Formula, Space group, System, Functional, Density of states within about 0.4 eV of the Fermi energy [states/eV per atom]
Sr2P, No. 166, -, HISS, 0.401
Rh3Cu6InSn2, C2/m, +3% shear strain between [010] and [100], optB88-vdW, 0.376